Computed values

r²SCAN+rVV10 predicts that tetragonal AlLa2OSr (P4/mmm) has an imaginary dielectric function ε_2 (interband only) at 0.5 eV of 7.2, an imaginary dielectric function ε_2 (interband only) at 0.75 eV of 20, an imaginary dielectric function ε_2 (interband only) at 1 eV of 29, an imaginary dielectric function ε_2 (interband only) at 1.25 eV of 35, an imaginary dielectric function ε_2 (interband only) at 1.5 eV of 28 and an imaginary dielectric function ε_2 (interband only) at 2 eV of 16.

DFT (r2SCAN) predicts that orthorhombic AgGa3Sr2 (Fmmm) has an imaginary dielectric function ε_2 (interband only) at 0.5 eV of 34, an imaginary dielectric function ε_2 (interband only) at 0.75 eV of 44, an imaginary dielectric function ε_2 (interband only) at 1 eV of 42, an imaginary dielectric function ε_2 (interband only) at 1.25 eV of 30, an imaginary dielectric function ε_2 (interband only) at 1.5 eV of 24 and an imaginary dielectric function ε_2 (interband only) at 2 eV of 8.0.

DFT (r2SCAN) gives MgRuIrSb (F-43m) an imaginary dielectric function ε_2 (interband only) at 3 eV of 15 and an imaginary dielectric function ε_2 (interband only) at 5 eV of 9.6.

DFT (r2SCAN) gives MgAg2Bi (P4/mmm) an imaginary dielectric function ε_2 (interband only) at 0.5 eV of 24, an imaginary dielectric function ε_2 (interband only) at 0.75 eV of 29, an imaginary dielectric function ε_2 (interband only) at 1 eV of 21, an imaginary dielectric function ε_2 (interband only) at 1.25 eV of 24, an imaginary dielectric function ε_2 (interband only) at 1.5 eV of 31 and an imaginary dielectric function ε_2 (interband only) at 2 eV of 40.

DFT (r2SCAN) gives tetragonal Al4Cu15Ge (P4/mmm) an imaginary dielectric function ε_2 (interband only) at 3 eV of 11 and an imaginary dielectric function ε_2 (interband only) at 5 eV of 6.8.

DFT (r2SCAN) predicts that cubic Ca6Ga2N (Fm-3m) has an imaginary dielectric function ε_2 (interband only) at 0.5 eV of 11, an imaginary dielectric function ε_2 (interband only) at 0.75 eV of 3.8, an imaginary dielectric function ε_2 (interband only) at 1 eV of 2.2, an imaginary dielectric function ε_2 (interband only) at 1.25 eV of 2.8, an imaginary dielectric function ε_2 (interband only) at 1.5 eV of 6.8 and an imaginary dielectric function ε_2 (interband only) at 2 eV of 15.

DFT (r2SCAN) predicts that tetragonal ordered La2Mg0.5Zn2.5 (P4/mmm) has an imaginary dielectric function ε_2 (interband only) at 0.5 eV of 92, an imaginary dielectric function ε_2 (interband only) at 0.75 eV of 53, an imaginary dielectric function ε_2 (interband only) at 1 eV of 45, an imaginary dielectric function ε_2 (interband only) at 1.25 eV of 35, an imaginary dielectric function ε_2 (interband only) at 1.5 eV of 32 and an imaginary dielectric function ε_2 (interband only) at 2 eV of 20.

DFT (r2SCAN) predicts that rhombohedral Ga2MgPd4Y (R-3m) has an imaginary dielectric function ε_2 (interband only) at 0.5 eV of 51, an imaginary dielectric function ε_2 (interband only) at 0.75 eV of 28, an imaginary dielectric function ε_2 (interband only) at 1 eV of 17, an imaginary dielectric function ε_2 (interband only) at 1.25 eV of 17, an imaginary dielectric function ε_2 (interband only) at 1.5 eV of 13 and an imaginary dielectric function ε_2 (interband only) at 2 eV of 6.2.

DFT (r2SCAN) predicts that orthorhombic Ir3Si2Y (Imma) has an imaginary dielectric function ε_2 (interband only) at 0.5 eV of 46, an imaginary dielectric function ε_2 (interband only) at 0.75 eV of 19, an imaginary dielectric function ε_2 (interband only) at 1 eV of 18, an imaginary dielectric function ε_2 (interband only) at 1.25 eV of 19, an imaginary dielectric function ε_2 (interband only) at 1.5 eV of 19 and an imaginary dielectric function ε_2 (interband only) at 2 eV of 16.

r²SCAN+rVV10 gives orthorhombic Ca3Sb4 (Cmcm) an imaginary dielectric function ε_2 (interband only) at 3 eV of 13 and an imaginary dielectric function ε_2 (interband only) at 5 eV of 7.3.

DFT (r2SCAN) predicts that cubic InNi2Zn (Fm-3m) has an imaginary dielectric function ε_2 (interband only) at 3 eV of 7.0 and an imaginary dielectric function ε_2 (interband only) at 5 eV of 7.0.

DFT (r2SCAN) gives monoclinic Ga4La5 (C2/m) an imaginary dielectric function ε_2 (interband only) at 0.5 eV of 71, an imaginary dielectric function ε_2 (interband only) at 0.75 eV of 53, an imaginary dielectric function ε_2 (interband only) at 1 eV of 39, an imaginary dielectric function ε_2 (interband only) at 1.25 eV of 29, an imaginary dielectric function ε_2 (interband only) at 1.5 eV of 25 and an imaginary dielectric function ε_2 (interband only) at 2 eV of 22.

DFT (r2SCAN) gives tetragonal Cr2MnNi9 (P4/mmm) an imaginary dielectric function ε_2 (interband only) at 3 eV of 22 and an imaginary dielectric function ε_2 (interband only) at 5 eV of 5.0.

r²SCAN+rVV10 predicts that In7Sn2Bi3 (P2/m) has an imaginary dielectric function ε_2 (interband only) at 0.5 eV of 207, an imaginary dielectric function ε_2 (interband only) at 0.75 eV of 120, an imaginary dielectric function ε_2 (interband only) at 1 eV of 83, an imaginary dielectric function ε_2 (interband only) at 1.25 eV of 58, an imaginary dielectric function ε_2 (interband only) at 1.5 eV of 46 and an imaginary dielectric function ε_2 (interband only) at 2 eV of 27.

DFT (r2SCAN) predicts that Pu2TcAu (P4/mmm) has an imaginary dielectric function ε_2 (interband only) at 3 eV of 17 and an imaginary dielectric function ε_2 (interband only) at 5 eV of 8.3.

DFT (r2SCAN) predicts that monoclinic Cu2Ni2PtZn2 (C2/m) has an imaginary dielectric function ε_2 (interband only) at 0.5 eV of 69, an imaginary dielectric function ε_2 (interband only) at 0.75 eV of 47, an imaginary dielectric function ε_2 (interband only) at 1 eV of 39, an imaginary dielectric function ε_2 (interband only) at 1.25 eV of 32, an imaginary dielectric function ε_2 (interband only) at 1.5 eV of 25 and an imaginary dielectric function ε_2 (interband only) at 2 eV of 19.